Computed values

r2SCAN predicts that Fe₂Mn₅S₈ in Aea2 has a modulus of rigidity of 17 GPa and an E-modulus of 45 GPa.

r²SCAN+U gives iron oxychloride (FeOCl) in Pmmn a modulus of rigidity of 21 GPa and an E-modulus of 51 GPa.